First-principles data

HgSnBi2 in Pmmn by r2SCAN+rVV10 => formation enthalpy 0.09 eV per atom
Sr3Zr2O7 in Ccce by HSE06 hybrid DFT => formation enthalpy -3.30 eV per atom
Ag4ZnGa in Pnma, orthorhombic by r2SCAN meta-GGA => formation enthalpy -0.04 eV per atom
Sr5Bi3 in P6_3/mcm, hexagonal by DFT (PBEsol) => formation enthalpy -0.93 eV per atom
Pt3Bi4Te2 in P3 by r2SCAN+rVV10 => formation enthalpy -0.34 eV per atom
Sc2Mg2Ti in I4/mmm, tetragonal by r2SCAN meta-GGA => formation enthalpy -0.02 eV per atom
Bi2InS4 in Pbam, orthorhombic by r2SCAN+rVV10 => formation enthalpy -0.44 eV per atom
Ba5V5O14 in P-3m1, trigonal by r2SCAN+U => formation enthalpy -2.90 eV per atom
TbPt2Be2 in I4/mmm, tetragonal by r2SCAN meta-GGA => formation enthalpy -0.90 eV per atom
CrP2O7 in P2_1, monoclinic by r2SCAN+U+rVV10 => formation enthalpy -2.27 eV per atom
olivine-type Cd2GeO4 in Pnma, orthorhombic by r2SCAN+rVV10 => formation enthalpy -1.60 eV per atom
Er4PSe3 in Cmmm, orthorhombic by r2SCAN meta-GGA => formation enthalpy -2.01 eV per atom
ScAlO3 perovskite by r2SCAN+rVV10 => formation enthalpy -3.64 eV per atom
LuMoO4 in P2/c, monoclinic by r2SCAN meta-GGA => formation enthalpy -2.89 eV per atom
VZn2Al in P4/mmm, tetragonal, spin-restricted by r2SCAN meta-GGA => formation enthalpy -0.20 eV per atom
hexagonal Rb3Bi by optB86b-vdW => formation enthalpy -0.39 eV per atom
Sc5Pt3 in P6_3/mcm, hexagonal by r2SCAN meta-GGA => formation enthalpy -1.09 eV per atom
Ho3GaO6 in Cmc2_1, orthorhombic by HSE06 hybrid DFT => formation enthalpy -3.32 eV per atom
TiNbSn in Cmcm, no spin by r2SCAN meta-GGA => formation enthalpy -0.31 eV per atom
La3In2 in Immm by r2SCAN meta-GGA => formation enthalpy -0.55 eV per atom
MnSn2I6 in C2/m by optB88-vdW => formation enthalpy -0.49 eV per atom
NbB3 in C2/c by r2SCAN meta-GGA => formation enthalpy -0.52 eV per atom
TmMg2Sn in P4/mmm, tetragonal by r2SCAN+rVV10 => formation enthalpy -0.45 eV per atom
Tl2Pb2Te3 in C2/c by r2SCAN+rVV10 => formation enthalpy -0.35 eV per atom